When a vacant boron site in monoclinic lithium nitridoborate is calculated with r2SCAN with HSE06 band edges, the transition level above valence band (0/-1) is 2.92 eV, the transition level below conduction band (0/-1) is 1.79 eV, the transition level above valence band (-1/-3) is 3.25 eV and the transition level below conduction band (-1/-3) is 1.46 eV.
We ran r2SCAN+rVV10 on the (20-1) facet of C6H8Cl2CuN2 (C2/m) (terminated by Cl over 2 H) and found that its filled surface states above valence top is 0.38 eV and its tensile surface stress averaged over directions is 0.1 N/m.
When potassium diffusing interstitially in hexagonal lanthana (q=+1) is calculated with HSE06, the migration barrier (within the (0 0 1) plane) is 0.99 eV.
We ran r2SCAN+rVV10 with HSE06 band edges on a substitutional zirconium impurity at the bismuth site in α-Bi2O2(SeO3) (defect on 8d at 0.11, 0.09, 0.47, under the growth conditions where it forms most easily) (remark: further charges may be stable) and found that its formation energy with Fermi level in mid gap is 0.76 eV.
When a substitutional chromium impurity at the silver site in Ag10Si3S11 (P-1) (Wyck. 2i, x/a = 0.01, y/b = 0.27, z/c = 0.31) is calculated with HSE06, the transition level above valence band (+1/0) is 1.28 eV and the transition level below conduction band (+1/0) is 0.73 eV.
When the (111) facet of chromium monogermanide (P213) (terminated by a half layer of Ge over 3 Cr) is calculated with r2SCAN, the work function is 4.2 eV.
When antisite zinc on the bismuth sublattice in BiZn2VO6 (P-1) (at the allowed chemical potentials that minimize its formation energy) is calculated with r2SCAN with HSE06 band edges, the formation energy with Fermi level in mid gap is 1.41 eV.
When the (001) facet of ErCd3 (Cmcm) (terminated by ErCd3 over ErCd3) is calculated with r2SCAN, the surface energy is 0.9 J/m².
We ran r2SCAN on the (21-30) facet of Ca5Ir3O12 (P-62m) (terminated by CaO over Ca (out of CaIr), O, CaO (out of CaO2) and CaIr) and found that its work function is 3.0 eV.
We ran r2SCAN+rVV10 with HSE06 band edges on a substitutional oxygen impurity at the chlorine site in TaI2Cl3 (P-1) (Wyck. 2i, x/a = 0.1, y/b = 0.78, z/c = 0.61) and found that its emission width at 300 K (electron capture at charge 0) is 0.43 eV.
We ran r2SCAN+U+rVV10 on the (101) surface of Mn(OH)Cl (Pnma) (ending in Cl over Cl and H) and found that its outer atoms move out from slab middle (Cl) is -0.18 Å.
We ran r2SCAN on the (110) facet of ScTiFe4 (F-43m) (terminated by a half layer of Fe over ScTiFe2) and found that its moment within spheres of topmost atoms (Fe) is 2.96 μB, its moment within spheres of topmost atoms (Sc) is 0.54 μB and its moment within spheres of topmost atoms (Ti) is 1.42 μB.
When hydrogen in an interstitial position in Ba2LaTaO6 (C2/m) is calculated with HSE06, the transition level above valence band (+1/-1) is 3.87 eV and the transition level below conduction band (+1/-1) is 1.22 eV.
When a neutral vacant titanium site in ordered Hf0.5Ti0.5O2 (P-1) (Ti-rich) is calculated with r2SCAN, the change of net moment is 0.0 μB.
When the (001) surface of Ca2Pt2Ag (Immm) (ending in Ca over Pt2Ag) is calculated with r2SCAN, the work function is 2.2 eV.
We ran DD-RSH-CAM on a vacant phosphorus site in Ca8AsP3I4 (R-3m) (remark: further charges may be stable) and found that its transition level above valence band (+3/+2) is 0.20 eV, its transition level below conduction band (+3/+2) is 2.55 eV, its transition level above valence band (+2/+1) is 1.16 eV and its transition level below conduction band (+2/+1) is 1.59 eV.
We ran r2SCAN on the (001) surface of NdAuAl (Pnma) (ending in Nd over Au) and found that its outer atoms move out from slab middle (Nd) is -0.07 Å.
We ran r2SCAN+rVV10 with HSE06 band edges on hydrogen in an interstitial position in ordered InAs0.5P0.5 (I-42d) (at the allowed chemical potentials that minimize its formation energy) and found that its formation energy with Fermi level in mid gap is 1.44 eV.
We ran r2SCAN on S on O's site next to Sc on Hf's site in monoclinic HfO2 (P21/c) (remark: S_O–Sc_Hf(+5) may not be converged; a level of S_O–Sc_Hf may be missing) and found that its transition level above valence band (+5/+3) is 0.49 eV.
When a vacant copper site in BiCu3S3 (P212121) (4a site at (0.13, 0.36, 0.91)) is calculated with r2SCAN with HSE06 band edges, the transition level above valence band (0/-1) is 0.07 eV and the transition level below conduction band (0/-1) is 1.64 eV.
We ran r2SCAN on Mg/Ti site exchange in Mg3TiNi2 (Fd-3m) (charge: 0) and found that its energy to exchange two nearby atoms is 1.47 eV.
We ran r2SCAN with HSE06 band edges on the oxygen self-interstitial in TmMoO4F (C2/m) (remark: further charges may be stable) and found that its unpaired electrons (charge +2) is 0.00, its unpaired electrons (charge +1) is 1, its unpaired electrons (charge 0) is 0.00 and its unpaired electrons (charge -2) is 0.00.
When dilute-limit P incorporation in Hf3Cu4Si2 (P-62m) is calculated with r2SCAN (remark: it replaces Si), the heat of solution at saturation is 0.17 eV and the change of volume is -2.0 Å³ per solute atom.
When the (110) surface of CuCrHfS4 (Imma) (ending in half a plane of Cu over S) is calculated with r2SCAN, the outer atoms move out from slab middle (Cu) is -1.67 Å.